Simulation summary

the reaction Ir(MeCp)(cod)* → Ir(cyclo[C(CH2)CHCHCHCH])(cod)* + H* on Ir(111) precovered with 0.6 (MeCp) per nm² (1.61 nm² cell, cod: 1,5-cyclooctadiene) was studied in rev-vdW-DF2 (remark: this method missed its lab check on clean surfaces' barriers; any barrier to entering the layer is left out), where its apparent activation barrier, referenced to the gas-phase reactant equals -0.43 eV. the reaction O2* → 2 O* on Ru(0001) precovered with 1.3 chd per nm² (1.59 nm² cell, chd: 1,3-cyclohexadiene) was studied in r2SCAN+rVV10//rev-vdW-DF2 (remark: the same calculation in rev-vdW-DF2 missed its lab check on clean surfaces' barriers; the search may have missed a lower arrangement of the layer; any barrier to entering the layer is left out; the saddle is mainly another motion than the bond's breaking), where its apparent activation barrier, referenced to the gas-phase reactant equals -2.31 eV. Within optB88-vdW//rev-vdW-DF2, *MoCl₄ → *MoCl₃ + *Cl on Mo(110) predosed with hydrogen to 10.7 atoms nm⁻² (surface cell area 1.12 nm²) (remark: the same calculation in rev-vdW-DF2 missed its lab check on clean surfaces' barriers) is found to have an apparent activation barrier, referenced to the gas-phase reactant of -4.04 eV and a ΔE_a,app (covered − clean), with gas-phase reference states of 1.43 eV. the reaction Rh(acac)3* → Rh(CH3C(O)CHC(CH2)O)(acac)2* + H* on Rh(111) precovered with 5.7 CO per nm² (1.57 nm² cell, acac: acetylacetonate) was studied in r2SCAN+rVV10//rev-vdW-DF2 (remark: the same calculation in rev-vdW-DF2 missed its lab check on clean surfaces' barriers; any barrier to entering the layer is left out; the slab's lower magnetic state isn't used), where its apparent activation barrier, referenced to the gas-phase reactant equals -3.16 eV. Within RPBE//rev-vdW-DF2, the step c-[CH₂CH₂CH₂CH₂CH₂CH₂](ad) → c-[CH₂CH₂CH₂CH₂CH₂CH](ad) + H(ad) on the Si-terminated (112) facet of tetragonal-phase MoSi₂ is found to have an apparent activation barrier, referenced to the gas-phase reactant of 1.68 eV. the reaction Cu(acac)2* → Cu(CH3C(O)CHC(CH2)O)(acac)* + H* on Al-terminated θ-CuAl2(001) precovered with 1.1 acac per nm² (1.83 nm² cell, acac: acetylacetonate) was studied in rev-vdW-DF2 (remark: this method missed its lab check on clean surfaces' barriers), where its apparent activation barrier, referenced to the gas-phase reactant equals -3.93 eV.